Computed values

Within DFT-LDA, Ni2FeCo in Pmm2 is found to have a density of states within about 0.2 eV of the Fermi level of 0.962 states/eV per atom, a mean Fermi velocity of 2.690 10⁵ m/s, a spin polarisation near the Fermi level of -62.77 % and a largest spin moment on one atom of 2.518 μB.
Within DFT (PBEsol), La2ScTiO6 in P4/mmm, no. 123 is found to have a density of states within about 0.2 eV of the Fermi level of 0.486 states/eV per atom.
A 2D slab of NbWTiS6 was studied in r2SCAN meta-GGA, where its density of states within about 0.2 eV of the Fermi level equals 0.445 states/eV per atom.
Within DFT-LDA, CuSnO2 in I4mm, no. 107 is found to have a density of states within about 0.2 eV of the Fermi level of 0.532 states/eV per atom and a mean Fermi velocity of 3.195 10⁵ m/s.
Cd2SeTe in R-3m, no. 166 was studied in DFT (PBEsol), where its density of states within about 0.2 eV of the Fermi level equals 0.291 states/eV per atom and its mean Fermi velocity equals 4.858 10⁵ m/s.
Within TPSS, Au2Ga5 in I4/mmm, no. 139 (at 8 GPa) is found to have a density of states within about 0.2 eV of the Fermi level of 0.328 states/eV per atom.
Within DFT (PBEsol), Pt6CuSi in P4/mmm, no. 123 (at 1.5 GPa) is found to have a density of states within about 0.2 eV of the Fermi level of 0.889 states/eV per atom.
Within DFT (PBE), L12 MnNi3 in Pm-3m is found to have a density of states within about 0.2 eV of the Fermi level of 0.974 states/eV per atom, a mean Fermi velocity of 2.738 10⁵ m/s, a spin polarisation near the Fermi level of 0.50 % and a largest spin moment on one atom of 3.193 μB. When MnNi3 (Pm-3m) is measured, the ordered moment is 3.18 μB (Cu3Au type, ordered, for Mn, 298 K, neutron diffraction).
Within r2SCAN+D4, selenium in Pmma, no. 51 is found to have a density of states within about 0.2 eV of the Fermi level of 0.431 states/eV per atom and a mean Fermi velocity of 10.64 10⁵ m/s.
Ta2VC3 in Immm, no. 71 was studied in PW91, where its density of states within about 0.2 eV of the Fermi level equals 0.445 states/eV per atom.
Within DFT-LDA, IrTe2 in P-3m1 (+3% biaxial strain in the (0001) plane) is found to have a density of states within about 0.2 eV of the Fermi level of 0.628 states/eV per atom and a mean Fermi velocity of 5.468 10⁵ m/s.
Within r2SCAN meta-GGA, TaNbWC3 in P3m1 (-0.5% biaxial strain in the (0001) plane) is found to have a density of states within about 0.2 eV of the Fermi level of 0.394 states/eV per atom, an energy relative to the unstrained cell of 0.927 meV/atom and a mean in-plane stress, positive in tension of -2.977 GPa.
Ag3Sb in Pmmn was studied in DFT (PBEsol), where its density of states within about 0.2 eV of the Fermi level equals 0.227 states/eV per atom.
Within DFT (PBEsol), AuInSe2 in P3m1, no. 156 is found to have a density of states within about 0.2 eV of the Fermi level of 0.188 states/eV per atom.
Within DFT (PBE), Co3Ni3Cd2N2 in Pmmm, no. 47 (uniaxially strained by +4.5% along [100]) is found to have a density of states within about 0.2 eV of the Fermi level of 0.857 states/eV per atom, a spin polarisation near the Fermi level of -53.62 % and a largest spin moment on one atom of 1.141 μB.
Ni6BSi2 in P-62m, no. 189 was studied in r2SCAN meta-GGA, where its density of states within about 0.2 eV of the Fermi level equals 0.408 states/eV per atom.